First-principles data

DFT-PBE gives the (11-20) surface of SrGaSiH (P3m1) (thickness t = 8.4 Å) an electron affinity χ of 3.36 eV.

PET-MAD-S 1.6 (machine-learned potential) gives vanadium replacing Ti in ordered Zr0.5Ti0.5N (R-3m) (substitution level 1/7) a ΔE_sub of 1.67 eV.

DFT-PBEsol predicts that the (100) surface of WSnO4 (Cmmm) (13.6 Å film) has a DOS near E_F (about ±0.2 eV) of 0.262 states/eV per atom.

DFT (LDA) gives Ba replacing Rb in ordered Cs0.5Rb0.5SbO3 (Fm-3m) (substitution level 1/4) a DOS near E_F (about ±0.4 eV) of 0.097 states/eV per atom.

DFT (LDA) gives the (11-20) surface of PtNiAl3 (P3m1) (thickness t = 8.3 Å) a work function of 4.90 eV.

DFT-PBE gives a neutral O interstitial in ZnO (zinc oxide) (Imm2) (biaxially strained by -4.5% in the (110) plane, supercell of 32 atoms, oxygen-rich) (remark: doubtful: it includes the strain energy of another functional's geometry) an E_f of 2.61 eV.

DFT-PBE predicts that FeNiB2 (Pmn21) has a mean atomic volume of 7.9 Å³ per atom.

DFT-PBE predicts that a two-dimensional crystal of ordered GeTe0.5S0.5 has an electron affinity χ of 3.31 eV.

DFT-PBEsol gives Ti substituting for Sc (site 2 of 2) in YSc2In2N5 (I4mm) (25% Ti) (remark: doubtful) a lattice parameter c of 23.01 angstrom.

PET-OMat-S (machine-learned potential) gives the (001) surface of IrPd2NiGe2 (P-4m2) (12.7 Å film) a surface formation energy of 1.08 J/m2.

rVV10 predicts that ordered WSe1.25Te0.75 (Pm) has a lattice constant a of 5.940 angstrom, a b-axis length of 3.442 angstrom and a lattice parameter c of 13.73 angstrom.

DFT-HSE06 predicts that the (10-10) surface of α-sodium disulfide (thickness t = 11.1 Å) has an E_vac − E_VBM of 4.43 eV.